First-principles data

DFT (LDA) gives tetragonal GdScSi4 in #119 (using the GdYSi4 cell parameters) a density of states within about 0.2 eV of the Fermi level of 0.524 states/eV per atom, a spin polarisation near the Fermi level of -18.11 % and a largest spin moment on one atom of 6.826 μB.